Simulation summary

Crystal & Symmetry & System & expt. & Functional & Remark & Result \\
\hline
MgGaAlO$_4$ (magnesium gallium aluminum oxide) & P4$_1$22 & at 600 K & - & DFT-r2SCAN & - & κ$_L$,a 11 W/m-K; lattice thermal conductivity along the b axis 11 W/m-K; lattice thermal conductivity κ$_l$ in the c direction 12 W/m-K \\
CuTaS$_3$ (copper tantalum sulfide) & Pnma & at 300 K & - & DFT-r2SCAN & - & lattice contribution to the thermal conductivity 7.6 W/m-K; κ$_{lat}$ without phonon-isotope scattering 7.7 W/m-K; lattice thermal conductivity at a crystallite size of 100 nm 3.8 W/m-K; thermal diffusivity of the lattice 4.1 mm²/s; constant-volume heat capacity 1.86 MJ/(m³ K); heat-capacity-weighted anharmonic linewidth-to-frequency ratio in percent 1.8 \\
Gd$_2$OSe$_2$ & Pnma & at 300 K & - & DFT-r2SCAN & - & 50% thermal conductivity accumulation frequency at 100 nm grain size 54 cm⁻¹; 90% thermal conductivity accumulation frequency at 100 nm grain size 156 cm⁻¹ \\
BaAu$_2$S$_2$ (barium gold sulfide) & I4$_1$/amd & - & - & r2SCAN+rVV10 & - & direction-averaged coefficient of linear thermal expansion (CLTE) at 300 K 9.2 ×10⁻⁶ K⁻¹; mean CLTE, 300 K to 1000 K 9.6 ×10⁻⁶ K⁻¹; α$_L$ (full QHA, 300 K) 9.9 ×10⁻⁶ K⁻¹; Grüneisen parameter γ at 300 K 0.75; thermal pressure coefficient γ$_V$ at 300 K 1.1 MPa/K; zero-point volume expansion 0.31 % of volume \\
ZnAl$_4$S$_7$ (zinc aluminum sulfide) & Pmn2$_1$ & - & - & r2SCAN+rVV10 and r2SCAN & - & maximum thickness-shear-mode (TSM) coupling coefficient k² 2.0 %; largest effective transverse piezoelectric coefficient of a clamped film 0.21 C m⁻²; largest energy harvesting figure of merit e$_{31}$,f²/ε 0.84 GPa \\
churchite-type YPO$_4$·2H$_2$O & - & - & - & r2SCAN+rVV10 & - & formation energy from the elements -2.20 eV/atom \\
tetradymite-type Hf$_2$PTe$_2$ & R$\bar{3}$m & - & - & PBEsol + SOC & - & a-axis plasma energy 4.3 eV; c-axis plasma frequency 2.3 eV \\
Cu$_2$CdSiTeS$_3$ & Cm & holes & - & r2SCAN + SOC & The undoped crystal's own electrons and holes change the coefficient by 10 μV/K or more up to 10¹⁸ per cm³ at 900 K, and the second set's often at heavier doping and lower temperature too. Those values hang on the gap, and on giving electrons and holes the same relaxation time. r2SCAN usually makes a gap too narrow. HSE06 gives these bands a gap of 1.70 eV & Seebeck coefficient α for a doping density of 1e+18/cm³ at 600 K 706 μV K⁻¹; Seebeck coefficient α for a doping density of 1e+19/cm³ at 600 K 508 μV K⁻¹; Seebeck coefficient α for a doping density of 1e+20/cm³ at 600 K 312 μV K⁻¹; Seebeck coefficient α for a doping density of 1e+21/cm³ at 600 K 136 μV K⁻¹ \\
Y$_3$InC (yttrium indium carbide) & Pm$\bar{3}$m & - & - & HSE06 + SOC & - & intrinsic carrier conc. (T = 300 K) 6.7e+19 per cm³; intrinsic carrier conc. (T = 600 K) 1e+20 per cm³; intrinsic carrier conc. (T = 900 K) 1.6e+20 per cm³ \\
La$_3$Au$_3$Sb$_4$ (lanthanum gold antimonide) & I$\bar{4}$3d & - & - & DFT-r2SCAN & signs depend on the cell's orientation & SHG coefficient d$_{14}$ 28.3 pm/V \\
glaserite-type K$_3$HoV$_2$O$_8$ & - & n-type conduction & - & DFT-HSE06 & - & Seebeck coefficient α for a doping density of 1e+18/cm³ at 600 K -709 μV K⁻¹; Seebeck coefficient α for a doping density of 1e+19/cm³ at 600 K -511 μV K⁻¹; Seebeck coefficient α for a doping density of 1e+20/cm³ at 600 K -316 μV K⁻¹; Seebeck coefficient α for a doping density of 1e+21/cm³ at 600 K -140 μV K⁻¹ \\
CaZrO3 & R3c & at 600 K & - & DFT-r2SCAN & - & κ$_L$,a 4.5 W/m-K; lattice thermal conductivity along the b axis 4.5 W/m-K; lattice thermal conductivity κ$_l$ in the c direction 4.2 W/m-K \\
technetium tetrachloride & Pbca & at 300 K & - & r2SCAN+rVV10 & - & phonon frequency below which 50% of the heat is carried 33 cm⁻¹; phonon frequency below which 90% of the heat is carried 120 cm⁻¹ \\
beta-selenium dioxide & - & - & SeO2 (P42/mbc): refractive index 1.76 (at 589 nm), size of the birefringence 0.03 (at 589 nm) & DFT-HSE06 & - & electronic contribution to the dielectric constant 3.78; refractive index (RI) 1.94; birefringence Δn 0.297; electronic zero-frequency reflectivity R(0) 0.103; electronic dipole polarizability 4.80 Å³ per formula unit \\
ordered W$_{0.5}$Mo$_{0.5}$S$_2$ & P$\bar{6}$m2 & n-type conduction & - & HSE06 + SOC & - & Seebeck coefficient α for a doping density of 1e+18/cm³ at 600 K -636 μV K⁻¹; Seebeck coefficient α for a doping density of 1e+19/cm³ at 600 K -439 μV K⁻¹; Seebeck coefficient α for a doping density of 1e+20/cm³ at 600 K -249 μV K⁻¹; Seebeck coefficient α for a doping density of 1e+21/cm³ at 600 K -111 μV K⁻¹ \\
NbNiAs$_2$ (niobium nickel arsenide) & Pnma & - & - & DFT-r2SCAN & - & EPC constant λ 0.30; relative contribution of the three lowest phonon branches to λ 13 %; superconducting transition temperature 0.00 K; superconducting critical temperature T$_c$ (anisotropic calculation) 0.00 K; renormalized Sommerfeld coefficient γ$_0$(1 + λ$_{ep}$) 4.4 mJ/(K² mol of formula units); electronic density of states N(E$_F$) for both spin directions 0.36 per eV per atom \\